Computed values

With r2SCAN+rVV10, we obtain for Sc5SnTe5 in C2/m an interband ε2 (3 eV) of 10 and an interband ε2 (5 eV) of 7.3. Calculations on TaNi6Al in P4/mmm with r2SCAN yield an interband ε2 (0.5 eV) of 5.6, an interband ε2 (0.75 eV) of 16, an interband ε2 (1 eV) of 62, an interband ε2 (1.25 eV) of 63, an interband ε2 (1.5 eV) of 50 and an interband ε2 (2 eV) of 34. With r2SCAN, we obtain for SrCaCu4Al2 in P-6m2 an interband ε2 (3 eV) of 3.2 and an interband ε2 (5 eV) of 4.7. Calculations on Ba3Mg2Sb4 in C2/m with r2SCAN+rVV10 yield an interband ε2 (3 eV) of 13 and an interband ε2 (5 eV) of 7.7.